When LaAgOSe (P4/nmm, #129) is calculated with DFT-r2SCAN, the formation enthalpy is -2.23 eV/atom. When Cu8GaAl7O16 (R-3m, #166) is calculated with B3LYP, the magnetic moment is 0.00 μ_B/atom.